compound  symmetry  system  method  remark  result
Si2GeN4  P21/m, no. 11  neutral V(Ge) center, pure-element reservoirs, 28-atom supercell  DFT-r2SCAN  -  formation energy 9.20 eV
(11-20) GePb3C3Sn surface  P3m1, no. 156  thickness t = 9.9 Å  PET-OMAD-S (machine-learned potential)  -  surface energy 0.87 J/m²
HfTiTaN3  P3m1, no. 156  -  DFT-PBE  -  density of states within about 0.2 eV of the Fermi level 0.365 states/eV per atom
Mo3Te2Se4  -  sheet  DFT-PBE  doubtful: the cell and its end members may not have kept one structure  energy of mixing from MoTe2 and MoSe2 as such sheets 6.882 meV/atom
spinel zinc gallate  Fd-3m, no. 227  -  HSEsol  -  computed widest gap near the Fermi level 4.270 eV; computed gap between filled and empty levels 4.270 eV
Si2CGe  P3m1, no. 156  -  DFT-PBEsol  -  formation energy 0.40 eV per atom
Na3LiAl4O8  C2, no. 5  -  DFT-PBEsol  -  formation energy -2.65 eV per atom
(010) GeSiN2O surface  Cc, no. 9  thickness t = 5.7 Å  DFT-PBE  -  ionization energy 6.36 eV
BaZrTe6  Amm2, no. 38  neutral Te(i) center, supercell of 32 atoms  DFT (LDA)  -  density of states within about 0.4 eV of the Fermi level 0.396 states/eV per atom
TiGeSi  F222, no. 22  -  AM05  -  density of states within about 0.4 eV of the Fermi level 0.363 states/eV per atom
TaMoN2  P3  Sn substituting for Mo (site 2 of 3), 1 in 9  DFT-r2SCAN  -  lattice constant a 5.191 Å; lattice constant c 5.817 Å; mean distance from the doped site to its 6 nearest neighbours 2.253 Å; change in volume per atom 1.827 %
(110) ordered AlP0.5As0.5 surface  Pmn21, no. 31  thickness t = 3.4 Å  DFT-PBE  -  electron affinity 2.90 eV
VNbO4  I41md, no. 109  -  WC  doubtful: it includes the strain energy of another functional's geometry  formation energy -2.66 eV per atom
ScAlMgO4  R3m, no. 160  -  DFT (LDA)  -  electron effective mass 0.43 electron masses
NbW2Mo3C6  P3m1, no. 156  -  DFT-r2SCAN  -  formation energy -0.22 eV per atom
Sc2BC2  -  slab cut parallel to the (110) plane, ~9 Å thick, outermost Sc replaced by Ga  DFT-PBEsol  -  work function 4.97 eV
FeB-type hafnium monosilicide  Pnma, no. 62  -  LDA (VWN)  -  density of states within about 0.2 eV of the Fermi level 0.228 states/eV per atom
lanthanum monoxide  F-43m, no. 216  -  DFT-r2SCAN  doubtful  density of states within about 0.4 eV of the Fermi level 1.262 states/eV per atom
BiSbSeTe2  R3m, no. 160  ultrathin sheet, layer number N = 1  PBE+D3(BJ)  -  computed smallest direct gap 0.991 eV
ZrMoN2  P-6m2  -  PET-OMat-S (machine-learned potential)  -  elastic constant C44 118.8 GPa; Poisson's ratio (Hill average) 0.309; longitudinal speed of sound in a polycrystal 7.166 km/s; transverse speed of sound in a polycrystal 3.769 km/s; elastic Debye temperature 565.1 K
(100) rutile germanium dioxide surface  -  thickness t = 11.1 Å  DFT-PBEsol  -  electron affinity 6.40 eV
Li3Ga2AlS3O3  P1, no. 1  -  DFT-PBEsol  -  density 3.553 g/cm³; mean distance to the nearest neighbour 2.012 Å; lattice constant a 5.350 Å; lattice constant b 5.764 Å; lattice constant c 5.859 Å; mean distance from O to its 6 nearest neighbours 2.168 Å
(100) ordered Hf0.5Ti0.5O2 surface  P21, no. 4  thickness t = 14.8 Å  DFT-HSE06  -  electron affinity 4.48 eV
Sb2SeTe2  -  neutral Te(Se) center in a sheet, pure-element reservoirs, 35-atom supercell  WC  doubtful: it includes the strain energy of another functional's geometry  formation energy 0.26 eV